With DFT (r2SCAN), we obtain for a (010)-oriented SrAu<sub>10</sub>Zn<sub>2</sub> surface [No. 69] a surface formation energy of 0.86 J/m². Calculations on the (110) surface of TiMoIr6 [Fm-3m] with DFT (r2SCAN) yield a surface formation energy of 3.26 J/m². With DFT-PBEsol, we obtain for a (021)-oriented Ti<sub>3</sub>GaC surface [No. 63] a surface formation energy of 2.43 J/m². With r2SCAN+D4, we obtain for a (0001)-oriented As<sub>3</sub>Te<sub>2</sub>Se surface [No. 164] a surface formation energy of 0.15 J/m². With r2SCAN+rVV10, we obtain for a (001)-oriented niobium trisulphide-I surface a surface formation energy of 0.17 J/m². Calculations on a (113)-oriented ZrMoAl<sub>6</sub> surface [No. 123] with DFT (r2SCAN) yield a surface formation energy of 1.72 J/m². With r2SCAN+rVV10, we obtain for a (112)-oriented AgSn<sub>2</sub>Se<sub>3</sub> surface [No. 71] a surface formation energy of 0.46 J/m². With DFT (r2SCAN), we obtain for a (310)-oriented Lu<sub>3</sub>Sb<sub>5</sub>O<sub>12</sub> surface [No. 217] (remark: may be polar) a surface formation energy of 0.89 J/m².